## Cl-terminated Si(100)-(2×1), one Cl per dimer atom, etch step Cl2(g) → Cl (held as an anion, near the surface but with no covalent bond to it) + Cl (on the site's own Si and its neighbour Si), with the surface's Si-Si (the named bond) parted (the first reaction of Cl2 near the Si-Si dimer bond of (*Ge)(*Si)(*SiCl)SiCl; Ge in place of one of the site's Si neighbours), A = 1.18 nm² per surface cell
r2SCAN+rVV10 results
Cl-Cl distance at the transition state (a bond that the reaction breaks): 2.11 Å
lower bound on the transition state's imaginary frequency: 87 cm-1